First-principles data

PET-MAD-S 1.6 (machine-learned potential) run on GeScGaTe4 (space group I-4) finished: atomic volume = 35.3 Å³ per atom
PBEsol run on Rh2Co3Ru (space group P-1) finished: calculated E_gap = 0.00 eV
r²SCAN+rVV10 run on monoclinic ordered PtSe1.5Te0.5 (space group #10), As at the Te position, 1-in-4 replacement finished: cell length a = 6.596 Å, b lattice parameter = 3.804 Å, lattice constant c = 10.22 Å, average of the 3 shortest interatomic distances from the doping site = 2.511 Å, relative change in volume per atom = -2.891 %
HSE06 run on Sc6Sn2N (space group Fm-3m), (111) surface, 10.3 Å film (remark: doubtful: it includes the strain energy of another functional's geometry) finished: surface formation energy = 1.10 J/m^2
HSE12s run on tetragonal WCr (001) (space group #129), 6.0 Å thick film finished: calculated E_gap = 0.00 eV
HSEsol run on monoclinic BeP2 (001) (space group #14), 6.9 Å thick film finished: calculated lowest direct bandgap = 2.062 eV
r²SCAN+SOC run on hexagonal NbPdGe (space group #189), neutral Pd-on-Ge antisite defect (next to 6 Nb and 3 Pd), 27-atom host supercell, chemical potentials taken from the elemental phases (remark: doubtful: it includes the strain energy of another functional's geometry) finished: E_f = 1.28 eV
AM05 run on CoPd2 (space group Immm), (110) surface, 10.9 Å film finished: electronic density of states near the Fermi level (within about 0.2 eV) = 1.198 states/eV per atom, spin polarisation near the Fermi level = -75.77 %, largest single-site spin moment (m_max) = 2.100 Bohr magnetons